DFT results

Calculations on Sb2TeS2 (No. 12) with G₀W₀@r2SCAN (with r2SCAN's spin-orbit coupling added) yield a theoretical minimum direct band gap (G0W0+SOC) of 0.87 eV and a theoretical energy of the minimum direct gap above E_g in G₀W₀ with SO coupling of 0.12 eV.

Calculations on SbAsS3 (No. 62) with G₀W₀@r2SCAN (with r2SCAN's spin-orbit coupling added) yield a theoretical minimum direct band gap (G0W0+SOC) of 1.41 eV and a theoretical energy of the minimum direct gap above E_g in G₀W₀ with SO coupling of 0.00 eV.

Calculations on P4Se5 (No. 33) with G₀W₀@r2SCAN (with r2SCAN's spin-orbit coupling added) yield a theoretical minimum direct band gap (G0W0+SOC) of 2.83 eV and a theoretical energy of the minimum direct gap above E_g in G₀W₀ with SO coupling of 0.02 eV.

Calculations on Pb3TiO5 (P21) with G₀W₀@r2SCAN (with r2SCAN's spin-orbit coupling added) yield a theoretical minimum direct band gap (G0W0+SOC) of 4.00 eV and a theoretical energy of the minimum direct gap above E_g in G₀W₀ with SO coupling of 0.24 eV.

Calculations on POClF2 (Pnma) with G₀W₀@r2SCAN yield a theoretical minimum direct band gap (G0W0+SOC) of 10.18 eV and a theoretical energy of the minimum direct gap above E_g in G₀W₀ with SO coupling of 0.00 eV.

Calculations on Ag2HgGeSe3S (No. 31) with G₀W₀@r2SCAN (with r2SCAN's spin-orbit coupling added) yield a theoretical minimum direct band gap (G0W0+SOC) of 0.63 eV and a theoretical energy of the minimum direct gap above E_g in G₀W₀ with SO coupling of 0.00 eV.

With G₀W₀@r2SCAN (with r2SCAN's spin-orbit coupling added), we obtain for Zn2SiTe4 (No. 121) a theoretical minimum direct band gap (G0W0+SOC) of 2.61 eV and a theoretical energy of the minimum direct gap above E_g in G₀W₀ with SO coupling of 0.53 eV.

Calculations on minyulite (KAl2(PO4)2F·4H2O) with G₀W₀@r2SCAN yield a theoretical minimum direct band gap (G0W0+SOC) of 8.92 eV and a theoretical energy of the minimum direct gap above E_g in G₀W₀ with SO coupling of 0.02 eV.

Calculations on BaLa2S4 (No. 122) with G₀W₀@r2SCAN (with r2SCAN's spin-orbit coupling added) yield a theoretical minimum direct band gap (G0W0+SOC) of 3.52 eV and a theoretical energy of the minimum direct gap above E_g in G₀W₀ with SO coupling of 0.01 eV.

With G₀W₀@r2SCAN (with r2SCAN's spin-orbit coupling added), we obtain for Zn3Al2Te6 (No. 5) a theoretical minimum direct band gap (G0W0+SOC) of 2.51 eV and a theoretical energy of the minimum direct gap above E_g in G₀W₀ with SO coupling of 0.03 eV.

With G₀W₀@r2SCAN (with r2SCAN's spin-orbit coupling added), we obtain for ordered CdTe0.2Se0.8 (No. 82) a theoretical minimum direct band gap (G0W0+SOC) of 1.50 eV and a theoretical energy of the minimum direct gap above E_g in G₀W₀ with SO coupling of 0.00 eV.

With G₀W₀@r2SCAN (with r2SCAN's spin-orbit coupling added), we obtain for HgZn2SeS2 (No. 36) a theoretical minimum direct band gap (G0W0+SOC) of 2.05 eV and a theoretical energy of the minimum direct gap above E_g in G₀W₀ with SO coupling of 0.00 eV.